Simulation summary

formula	space group	functional	mean distance from the Al site to its 12 nearest neighbours [Å]
CoNiAl2	P21/m	r2SCAN	2.593
Al3Cu2Co2	C2/m, #12	PBEsol	2.638
ordered Ti2AlSn2.5Ge0.5	Cm, #8	r2SCAN	3.021
Au4AgAl	C2/m	r2SCAN	2.881